First-principles data

SrCl2·2H2O (C2/c) by r2SCAN+rVV10 → hole eff. mass (9° from c) 0.85 m_0, m* of holes at 9° from the normal to (100) 7.9 m_0, hole effective mass along b 13 m_0
Ba3OsN3 (P63/m) by r2SCAN → valence-band hole effective mass within the ab plane 15 m_0, effective hole mass along the crystallographic c axis 0.86 m_0
catangasite (CTGS) by r2SCAN → valence-band hole effective mass within the ab plane 16 m_0, effective hole mass along the crystallographic c axis 4.2 m_0
C11H17FN8O3 (P-1) by r2SCAN+rVV10 → effective mass of holes in a direction inclined at 16° to [01−1] 8.1 m_0, effective mass of holes in a direction inclined at 12° to [1−1−1] 13 m_0, effective mass of holes in a direction inclined at 21° to [110] 32 m_0
GdBiSe3 (R3m) by r2SCAN+rVV10 → valence-band hole effective mass within the ab plane 1.1 m_0, effective hole mass along the crystallographic c axis 0.65 m_0
GdI2Br (C2/m) by r2SCAN+rVV10 → effective mass of holes in a direction inclined at 2° to [101] 0.61 m_0, hole effective mass along b 2.2 m_0, effective mass of holes in a direction inclined at 4° to [10−1] 2.5 m_0
BaSrF4 (P4/mmm) by r2SCAN → valence-band hole effective mass within the ab plane 4.0 m_0, effective hole mass along the crystallographic c axis 2.8 m_0
RbSrVSe4 (P21/m) by r2SCAN+rVV10 → hole effective mass along b 0.42 m_0, hole effective mass at 3° from the a axis 2.8 m_0, m_h* (3° from c*) 33 m_0
LiMg2AtO6 (R3) by r2SCAN → valence-band hole effective mass within the ab plane 6.2 m_0, effective hole mass along the crystallographic c axis 10 m_0
CsHgF6 (C2/m) by r2SCAN → m_h* (9° from c*) 6.7 m_0, hole effective mass along b 16 m_0
Ag4CoF7 (P-1) by r2SCAN+U → hole effective mass at 5° from the a axis 2.7 m_0, m_h* (12° from b) 8.2 m_0, m_h* (12° from c*) 9.9 m_0
NaBiGeS3 (P21/m) by r2SCAN+rVV10 → hole effective mass along b 0.39 m_0, hole effective mass along [101] 1.1 m_0, hole effective mass at 21° from the a axis 3.9 m_0
RbLiMnTe2 (I-4m2) by r2SCAN+rVV10 → valence-band hole effective mass within the ab plane 1.3 m_0, effective hole mass along the crystallographic c axis 0.44 m_0
PrP3O9 (C2221) by r2SCAN → hole effective mass along b 1.9 m_0, a-axis hole effective mass 3.3 m_0
Rb2MoOBr5 (I4mm) by r2SCAN+U+rVV10 → valence-band hole effective mass within the ab plane 1.7 m_0, effective hole mass along the crystallographic c axis 0.89 m_0
Na2PuSbSe4 (P2/m) by r2SCAN+rVV10 → hole effective mass along b 9.4 m_0, hole effective mass at 5° from the a axis 12 m_0
Zn2TiO4 (zinc orthotitanate) (P4322) by r2SCAN → valence-band hole effective mass within the ab plane 1.5 m_0
K2ThGe2O6 (C2/m) by r2SCAN → hole eff. mass (3° from c) 0.57 m_0, hole effective mass along b 0.92 m_0, m* of holes at 3° from the normal to (100) 6.1 m_0
Sr3CaSe4 (P4/mmm) by r2SCAN+rVV10 → valence-band hole effective mass within the ab plane 0.79 m_0, effective hole mass along the crystallographic c axis 0.87 m_0
C26H30N4O9 (C2) by r2SCAN+rVV10 → hole effective mass along b 12 m_0
Ag3Zn2F7 (I4/mmm) by r2SCAN → valence-band hole effective mass within the ab plane 5.4 m_0
RbNaUCl6 (P-31c) by r2SCAN+U → valence-band hole effective mass within the ab plane 41 m_0
C8H7BrO2Ru (P-1) by r2SCAN+rVV10 → hole eff. mass (8° from c) 7.0 m_0, m_h* (18° from b) 26 m_0
Bi3AlSb2O11 (Pc) by r2SCAN → hole effective mass along b 5.2 m_0, m* of holes at 9° from the normal to (100) 6.3 m_0, hole eff. mass (9° from c) 8.2 m_0